{"formula": "Li₄O", "sg": "Pmmn", "xc": "r²SCAN", "formation enthalpy [eV per atom]": -1.18}
{"formula": "LiBiS₂", "sg": "P3̄m1", "xc": "HSE06 with spin-orbit coupling", "computed electronic band gap [eV]": 0.61}
{"formula": "L10 CoNi", "sg": "P4/mmm", "xc": "PBEsol+DMFT at 600 K with a fixed double counting", "share of the density of states projected onto magnetic ions at the poorer gap edge in dynamical mean-field theory (0 if there is no gap or a wide band sets it) [%]": 0.00}
{"formula": "Ba3CdZnSc2As2O5", "sg": "I-4m2", "xc": "r²SCAN", "mean atomic volume [Å3/atom]": 18.3}